{"compound": "Sc11Mg9Pt4", "space_group": "Cmmm", "method": "r2SCAN", "mean Bader basin volume V_Bader of Sc [Å³]": 15.4, "mean Bader basin volume V_Bader of Mg [Å³]": 19.8, "mean Bader basin volume V_Bader of Pt [Å³]": 38.4}